Within r2SCAN+rVV10, Hf(NEt2)4 adsorbed on Si0.5Ge0.5(100)-(2×1), with one H on each dimer atom (intact molecule, surface coverage 0.41 nm^-2) (remark: one random arrangement of the alloy) is found to have a shortest non-bonded adsorbate H to surface Ge distance of 3.06 Å and a largest change in d(Hf–N) from the free to the adsorbed molecule of 0.012 Å.